Calculated properties

r2SCAN meta-GGA run on amorphous InGaZnO4 (cooled at 3 K/ps), Zn atom (bonded to 4 O; 2.33 Å from the defect) at an O vacancy holding one H (charge +1; as H on metal; the missing O was bonded to 1 Ga and 2 Zn; nearest metals Ga at 1.5 Å, Zn at 2.0 Å, Zn at 2.6 Å, Ga at 2.9 Å and Ga at 2.9 Å) (remark: such values missed their lab check; a learned potential made the glass; includes a lasting rearrangement of the glass) finished: ⁶⁷Zn quadrupolar coupling constant C_Q = 20.1 MHz, η (EFG) = 0.84